Computed values

r2SCAN, for its lowest face predicts that Ti8C5 (space group R-3m) has an E_surf of 2.08 J m⁻² and a WF of 3.80 eV.